r2SCAN molecular dynamics gives one impact of a neutral 50 eV Ar atom on α-quartz SiO2(0001) with 9.7 geminal silanols per nm² and an OH-for-F exchange density of 9.7 nm⁻² (normal incidence, aimed 0.1 Å from the highest Si atom, on a line passing 0.91 Å from an F 1.3 Å above the top and 0.10 Å from an Si at the top, slab at 0 K) (remark: one trajectory, not a mean) an end-of-run kinetic energy of the non-escaping atoms at t = 367 fs of 9.78 eV, a final ΔE_pot (t = 367 fs) of 18.31 eV and an energy lost to the surrounding solid (modeled as damping) by the end of the simulation at 367 fs of 21.49 eV.